Calculated properties

[DFT (r2SCAN)] Co1 Cu1 Ge2 Zr2 (P3m1): σ_abs/V for a small spherical nanoparticle in water at λ = 400–700 nm = 10 μm²/μm³, σ_abs/V for a small spherical nanoparticle in water at λ = 700–1350 nm = 3.0 μm²/μm³
[DFT (r2SCAN)] TmCoSi2 (Cmcm): σ_abs/V for a small spherical nanoparticle in water at λ = 400–700 nm = 17 μm²/μm³, σ_abs/V for a small spherical nanoparticle in water at λ = 700–1350 nm = 7.7 μm²/μm³
[DFT (r2SCAN)] Al1 Ba1 Mg1 Pt1 (R3m): σ_abs/V for a small spherical nanoparticle in water at λ = 400–700 nm = 32 μm²/μm³, σ_abs/V for a small spherical nanoparticle in water at λ = 700–1350 nm = 5.7 μm²/μm³
[DFT (r2SCAN)] Au1 Mn1 Zn2 (I4/mmm): σ_abs/V for a small spherical nanoparticle in water at λ = 400–700 nm = 21 μm²/μm³, σ_abs/V for a small spherical nanoparticle in water at λ = 700–1350 nm = 6.3 μm²/μm³
[DFT (r2SCAN)] Ga4 Mg2 Y1 (C2/c): σ_abs/V for a small spherical nanoparticle in water at λ = 400–700 nm = 11 μm²/μm³, σ_abs/V for a small spherical nanoparticle in water at λ = 700–1350 nm = 5.1 μm²/μm³
[r²SCAN+rVV10] Hg3 S2 Tl4 (C2/m): σ_abs/V for a small spherical nanoparticle in water at λ = 400–700 nm = 9.1 μm²/μm³, σ_abs/V for a small spherical nanoparticle in water at λ = 700–1350 nm = 2.3 μm²/μm³
[DFT (r2SCAN)] Ag1 Al2 Ba1 (Cmcm): σ_abs/V for a small spherical nanoparticle in water at λ = 400–700 nm = 17 μm²/μm³, σ_abs/V for a small spherical nanoparticle in water at λ = 700–1350 nm = 8.0 μm²/μm³
[DFT (r2SCAN)] Cu2 Sc1 Zn2 (P21/m): σ_abs/V for a small spherical nanoparticle in water at λ = 400–700 nm = 18 μm²/μm³, σ_abs/V for a small spherical nanoparticle in water at λ = 700–1350 nm = 5.4 μm²/μm³